Computed values

crystal & space group & method & volume per atom [A^3/atom] \\
\hline
Ag$_2$AuTaS$_4$ & No. 31 & r2SCAN+rVV10 & 21.8 \\
Li$_4$WO$_5$ & No. 79 & r2SCAN+U & 8.8 \\
KPb2MgZnV3O12 & Ibca & r2SCAN+U & 13.3 \\
ordered Mg$_{0.5}$Zn$_{0.5}$GeAs$_2$ & No. 17 & r2SCAN+rVV10 & 24.0 \\